First-principles data

rev-vdW-DF2 run on NiAl(110) slab with one Sc atom substituted at the Ni site 4.2 Å below its Al/Ni-terminated surface finished: height of Sc above the clean surface's top atoms = -4.01 Å, displacement of Sc from the lattice site = 0.14 Å, distance from Sc to the nearest Al = 2.64 Å, distance from Sc to the nearest Ni = 2.73 Å, Bader charge of Sc = 1.11 e, largest displacement of a host atom = 0.32 Å
rev-vdW-DF2 run on NiSi(111) slab with one Sc atom substituted at the Si site 2.5 Å below its Ni/Si-terminated surface, indexed with b < a < c finished: height of Sc above the clean surface's top atoms = -2.08 Å, displacement of Sc from the lattice site = 0.46 Å, distance from Sc to the nearest Ni = 2.40 Å, distance from Sc to the nearest Si = 2.81 Å, Bader charge of Sc = 1.43 e, largest displacement of a host atom = 0.62 Å
rev-vdW-DF2 run on Si-terminated C54-TiSi₂(111) surface with one Si atom at 3.1 Å depth replaced by Sc, a < b < c setting (remark: the clean surface is partly reconstructed) finished: height of Sc above the clean surface's top atoms = -3.07 Å, displacement of Sc from the lattice site = 0.06 Å, distance from Sc to the nearest Si = 2.68 Å, distance from Sc to the nearest Ti = 2.73 Å, Bader charge of Sc = 1.19 e, largest displacement of a host atom = 0.29 Å